First-principles data

Within r2SCAN+rVV10, the reaction Ru(tmm)(CO)3 → Ru(tmm)(CO)2* + CO* (Ru(tmm)(CO)3 = tricarbonyl(trimethylenemethane)ruthenium) at a full inhibitor layer of pyridine (bound by pyridine → C5H4N* + ½ H2; 4.7 per nm²), less one molecule per cell, on bare Cu(111) (1.48 nm² cell) (remark: an unconfirmed saddle; the inhibitors move aside, over an unknown barrier) is found to have a Bader charge on the reacting Cu atom in the transition state of 0.12 e, a Bader charge on the reacting Ru atom in the transition state of 0.75 e and a Bader charge on the reacting C atom in the transition state of 0.62 e.